First-principles data

crystal; system; theory; remark; result
methylated amorphous SiO2 (a model of SiOCH), with 2.8 Si-CH3 and 1.4 OH per nm²; trichloro(propyl)silane adsorbed, 1.45 nm² cell; transition-state theory on r²SCAN+rVV10; "not checked against measurements; one patch of a glass that a learned potential made; the slab may have a lower form"; "activation energy of non-dissociative desorption at 250 °C (Arrhenius) 0.53 eV; log10 of the pre-exponential factor for molecular desorption in s⁻¹ at 250 °C 17.4; log10 k_des (k_des in s⁻¹) for desorption of the intact molecule at 150 °C 11.1; log10 k_des (k_des in s⁻¹) for desorption of the intact molecule at 250 °C 12.3; log10 k_des (k_des in s⁻¹) for desorption of the intact molecule at 350 °C 13.1"
a-TiO₂ slab with 4.1 surface OH per nm²; "tricarbonyl(trimethylenemethane)ruthenium adsorbed on a full inhibitor layer of butanethiol (bound by BuSH + OH* → C4H9S* + H2O; 2.7 per nm²), 1.46 nm² of surface per supercell"; transition-state theory on HSE06-D3(BJ)//r²SCAN+rVV10; "not checked against measurements; one patch of a glass that a learned potential made; with estimated vibrations"; "activation energy of non-dissociative desorption at 250 °C (Arrhenius) 0.72 eV; log10 k_des (k_des in s⁻¹) for desorption of the intact molecule at 150 °C 9.0; log10 k_des (k_des in s⁻¹) for desorption of the intact molecule at 250 °C 10.6; log10 k_des (k_des in s⁻¹) for desorption of the intact molecule at 350 °C 11.7"
NH-functionalized TiN(111) with all sites of the next N plane taken by NH; HfCl4 adsorbed, 0.93 nm² of surface per supercell; transition-state theory on rev-vdW-DF2//r²SCAN+rVV10; not checked against measurements; "activation energy of non-dissociative desorption at 250 °C (Arrhenius) 1.21 eV; log10 k_des (k_des in s⁻¹) for desorption of the intact molecule at 150 °C 3.3; log10 k_des (k_des in s⁻¹) for desorption of the intact molecule at 250 °C 6.1; log10 k_des (k_des in s⁻¹) for desorption of the intact molecule at 350 °C 8.0; log10 k_des (k_des in s⁻¹) for desorption of the intact molecule at 450 °C 9.3"
bare Ru(0001); "tetrakis(ethylmethylamido)hafnium adsorbed on a full inhibitor layer of aniline (bound by aniline → C6H6N* + ½ H2; 1.9 per nm²), less one molecule per cell,, 1.57 nm² cell"; transition-state theory on optB88-vdW//r²SCAN+rVV10; "not checked against measurements; with estimated vibrations"; "activation energy of non-dissociative desorption at 250 °C (Arrhenius) 2.52 eV; log10 k_des (k_des in s⁻¹) for desorption of the intact molecule at 150 °C -6.3; log10 k_des (k_des in s⁻¹) for desorption of the intact molecule at 250 °C -0.5; log10 k_des (k_des in s⁻¹) for desorption of the intact molecule at 350 °C 3.4"
amorphous Si₃N₄ with 4.3×10¹⁴ cm⁻² NH₂ and 4.3×10¹⁴ cm⁻² NH; "tetraisopropoxohafnium adsorbed on a full inhibitor layer of acetylacetone (enol) (bound by Hacac + NH2* → C5H7O2* + NH3; 3.4 per nm²), 1.16 nm² of surface per supercell"; transition-state theory on optB88-vdW//r²SCAN+rVV10; "not checked against measurements; crowded by its periodic images; one patch of a glass that a learned potential made; the slab has a lower form; with estimated vibrations"; "activation energy of non-dissociative desorption at 250 °C (Arrhenius) 1.64 eV; log10 k_des (k_des in s⁻¹) for desorption of the intact molecule at 150 °C 3.6; log10 k_des (k_des in s⁻¹) for desorption of the intact molecule at 250 °C 7.4; log10 k_des (k_des in s⁻¹) for desorption of the intact molecule at 350 °C 9.9"
clean Mo(110); "bis(tert-butylimido)bis(dimethylamido)molybdenum adsorbed on a full inhibitor layer of aniline (bound by aniline → C6H6N* + ½ H2; 2.6 per nm²), less one molecule per cell,, 1.54 nm² of surface per supercell"; transition-state theory on rev-vdW-DF2//r²SCAN+rVV10; "not checked against measurements; with estimated vibrations"; "activation energy of non-dissociative desorption at 250 °C (Arrhenius) 0.79 eV; log10 k_des (k_des in s⁻¹) for desorption of the intact molecule at 150 °C 10.2; log10 k_des (k_des in s⁻¹) for desorption of the intact molecule at 250 °C 12.1"
a-HfO₂ slab with 6.7 surface OH per nm²; "HfI4 adsorbed on a full inhibitor layer of butanethiol (bound by BuSH + OH* → C4H9S* + H2O; 3.3 per nm²), less one molecule per cell,, 1.19 nm² of surface per supercell"; transition-state theory on rev-vdW-DF2//r²SCAN+rVV10; "not checked against measurements; one patch of a glass that a learned potential made; with estimated vibrations"; "activation energy of non-dissociative desorption at 250 °C (Arrhenius) 1.33 eV; log10 k_des (k_des in s⁻¹) for desorption of the intact molecule at 150 °C 3.0; log10 k_des (k_des in s⁻¹) for desorption of the intact molecule at 250 °C 6.1; log10 k_des (k_des in s⁻¹) for desorption of the intact molecule at 350 °C 8.1"
clean Cu(111); "MoCl5 adsorbed on a full inhibitor layer of acetic acid (bound by AcOH → C2H3O2* + ½ H2; 6.7 per nm²), less one molecule per cell,, 1.48 nm² of surface per supercell"; transition-state theory on r²SCAN+rVV10; "not checked against measurements; it binds more strongly between the inhibitors; the adsorbed precursor is ionized, so this holds only at about one per cell; with estimated vibrations"; "activation energy of non-dissociative desorption at 400 °C (Arrhenius) 1.40 eV; log10 of the pre-exponential factor for molecular desorption in s⁻¹ at 400 °C 16.8; log10 k_des (k_des in s⁻¹) for desorption of the intact molecule at 250 °C 3.3; log10 k_des (k_des in s⁻¹) for desorption of the intact molecule at 400 °C 6.4; log10 k_des (k_des in s⁻¹) for desorption of the intact molecule at 550 °C 8.3"
amorphous Al2O3 with 7.2 OH per nm²; "trimethylaluminium adsorbed on a full inhibitor layer of bis(dimethylamino)dimethylsilane (bound by SiMe2(NMe2)2 + H* → SiC4H12N* + C2H7N; 1.8 per nm²), 1.11 nm² cell"; transition-state theory on HSE06-D3(BJ)//r²SCAN+rVV10; "not checked against measurements; one patch of a glass that a learned potential made; the slab has a lower form; with estimated vibrations"; "activation energy of non-dissociative desorption at 250 °C (Arrhenius) 1.66 eV; log10 k_des (k_des in s⁻¹) for desorption of the intact molecule at 150 °C 0.1; log10 k_des (k_des in s⁻¹) for desorption of the intact molecule at 250 °C 3.9; log10 k_des (k_des in s⁻¹) for desorption of the intact molecule at 350 °C 6.4"
AlN(0001) with 75% of the surface Al atoms bearing NH₂ and 25% bearing NH₃; (1,3-cyclohexadiene)(p-cymene)ruthenium adsorbed, 1.00 nm² of surface per supercell; transition-state theory on optB88-vdW//r²SCAN+rVV10; "not checked against measurements; crowded by its periodic images; the polar slab has an unscreened field"; "activation energy of non-dissociative desorption at 250 °C (Arrhenius) 1.03 eV; log10 k_des (k_des in s⁻¹) for desorption of the intact molecule at 150 °C 5.6; log10 k_des (k_des in s⁻¹) for desorption of the intact molecule at 250 °C 8.0; log10 k_des (k_des in s⁻¹) for desorption of the intact molecule at 350 °C 9.5; log10 k_des (k_des in s⁻¹) for desorption of the intact molecule at 450 °C 10.6"
clean W(110); "methoxo(methyl)bis(methylcyclopentadienyl)hafnium adsorbed on a full inhibitor layer of butanethiol (bound by BuSH → C4H9* + S* + ½ H2; 2.7 per nm²), 1.48 nm² of surface per supercell"; transition-state theory on optB88-vdW//r²SCAN+rVV10; "not checked against measurements; with estimated vibrations"; "activation energy of non-dissociative desorption at 250 °C (Arrhenius) 1.01 eV; log10 k_des (k_des in s⁻¹) for desorption of the intact molecule at 150 °C 6.7; log10 k_des (k_des in s⁻¹) for desorption of the intact molecule at 250 °C 9.0; log10 k_des (k_des in s⁻¹) for desorption of the intact molecule at 350 °C 10.5"
a-Ta₂O₅ slab with 4.7 surface OH per nm²; "MoCl5 adsorbed on a full inhibitor layer of bis(dimethylamino)dimethylsilane (bound by SiMe2(NMe2)2 + H* → SiC4H12N* + C2H7N; 3.1 per nm²), less one molecule per cell,, 1.27 nm² of surface per supercell"; transition-state theory on HSE06-D3(BJ)//r²SCAN+rVV10; "not checked against measurements; one patch of a glass that a learned potential made; the adsorbed precursor is ionized, so this holds only at about one per cell; the slab has a lower form; with estimated vibrations"; "activation energy of non-dissociative desorption at 400 °C (Arrhenius) 0.80 eV; log10 k_des (k_des in s⁻¹) for desorption of the intact molecule at 250 °C 8.8; log10 k_des (k_des in s⁻¹) for desorption of the intact molecule at 400 °C 10.5; log10 k_des (k_des in s⁻¹) for desorption of the intact molecule at 550 °C 11.6"
hydroxylated m-ZrO₂(1̄11) surface (4.5 bridging OH/nm²); MoOCl4 adsorbed, 1.33 nm² of surface per supercell; transition-state theory on HSE06-D3(BJ)//r²SCAN+rVV10; "not checked against measurements; includes a rearrangement of the surface"; "activation energy of non-dissociative desorption at 250 °C (Arrhenius) 2.68 eV; log10 k_des (k_des in s⁻¹) for desorption of the intact molecule at 150 °C -13.6; log10 k_des (k_des in s⁻¹) for desorption of the intact molecule at 250 °C -7.5; log10 k_des (k_des in s⁻¹) for desorption of the intact molecule at 350 °C -3.3; log10 k_des (k_des in s⁻¹) for desorption of the intact molecule at 450 °C -0.4"
amorphous MoO₃ slab with a surface OH density of 4.1 per nm², modeling the native oxide on molybdenum; "tetrakis(dimethylamido)hafnium adsorbed on a full inhibitor layer of ethanol (bound by EtOH + OH* → C2H5O* + H2O; 3.4 per nm²), 1.46 nm² of surface per supercell"; transition-state theory on rev-vdW-DF2//r²SCAN+rVV10; "not checked against measurements; one patch of a glass that a learned potential made; with estimated vibrations"; "activation energy of non-dissociative desorption at 250 °C (Arrhenius) 1.19 eV; log10 k_des (k_des in s⁻¹) for desorption of the intact molecule at 150 °C 6.2; log10 k_des (k_des in s⁻¹) for desorption of the intact molecule at 250 °C 8.9; log10 k_des (k_des in s⁻¹) for desorption of the intact molecule at 350 °C 10.8"
bare Co(0001); "bis(cyclopentadienyl)cobalt adsorbed on a full inhibitor layer of aniline (bound by aniline → C6H6N* + ½ H2; 2.0 per nm²), 1.47 nm² cell"; transition-state theory on r²SCAN+rVV10; "not checked against measurements; the inhibitors move aside, over an unknown barrier; with estimated vibrations"; "activation energy of non-dissociative desorption at 250 °C (Arrhenius) 0.62 eV; log10 of the pre-exponential factor for molecular desorption in s⁻¹ at 250 °C 16.5; log10 k_des (k_des in s⁻¹) for desorption of the intact molecule at 150 °C 9.1; log10 k_des (k_des in s⁻¹) for desorption of the intact molecule at 250 °C 10.5; log10 k_des (k_des in s⁻¹) for desorption of the intact molecule at 350 °C 11.5"